DFT results

[Ru(C2H4N4)(OH)(H2O)4]2+ in water (octahedral, doublet, ligand bound by 1 ring N, protonated at ring N; ligand, in any protonation state: 3-amino-1,2,4-triazole) was studied in ωB97M-V/SMD//B3LYP-D4 with no outer waters, where its ligand ring N–Ru Wiberg bond order equals 0.54, its WBO(Ru–OH) equals 0.78, its lowest Wiberg index between ruthenium and an aqua ligand equals 0.27 and its max. WBI(Ru–OH2) equals 0.34.
Within ωB97M-V/SMD//B3LYP-D4 with no outer waters, [Ru(C3H4N2)(H2O)5]2+ in water (octahedral, singlet, ligand bound by 1 ring N, protonated at ring N; ligand, in any protonation state: imidazole) is found to have a ligand ring N–Ru Wiberg bond order of 0.47, a lowest Wiberg index between ruthenium and an aqua ligand of 0.23 and a max. WBI(Ru–OH2) of 0.29.
Within ωB97M-V/SMD//B3LYP-D4 with no outer waters, [Ru(C3H4N2)(OH)(H2O)4]2+ in water (octahedral, doublet, ligand bound by 1 ring N, protonated at ring N; ligand, in any protonation state: imidazole) is found to have a ligand ring N–Ru Wiberg bond order of 0.48, a WBO(Ru–OH) of 0.80, a lowest Wiberg index between ruthenium and an aqua ligand of 0.25 and a max. WBI(Ru–OH2) of 0.36.